Computed values

crystal & space group & system & functional & work function Φ [eV] & observed \\
\hline
half-Heusler BiPdHo & - & (111) surface, Ho-terminated, with Pd beneath & r²SCAN & 3.2 & - \\
6H-Ir$_{2}$YBa$_{3}$O$_{9}$ & - & (10$\bar{1}$0) surface, terminated by half a plane of Ba$_{2}$Y$_{2}$, with O beneath & r²SCAN & 2.0 & - \\
Au$_{3}$Ca$_{5}$ & I4/mcm & (001) surface, terminated by half a plane of Au, with 2 Ca beneath & r²SCAN & 3.1 & - \\
Li3Sr3Ni4N4 & Immm & (101) surface, ending in Li over Sr & r²SCAN & 2.9 & - \\
AlY$_{3}$C$_{3}$ & Pmma & (210) surface, AlY3C3-terminated, with AlY3C3 beneath & r2SCAN+rVV10 & 2.9 & - \\
Al$_{4}$Fe$_{5}$Si & P4/mmm & (100) surface, terminated by 5 Fe, with Al$_{4}$Si beneath & r²SCAN & 4.4 & - \\
dinickel silicide (Ni$_{2}$Si) & P$\bar{6}$2m & (11$\bar{2}$1) surface, terminated by 2 Si, with 2 Ni beneath & r²SCAN & 5.0 & Ni2Si (Pnma): work function = 4.94 eV \\
FeBiO$_{4}$ & I4$_{1}$md & (101) surface, terminated by half a plane of O, with Bi, O and BiO$_{2}$ beneath & r²SCAN & 4.8 & - \\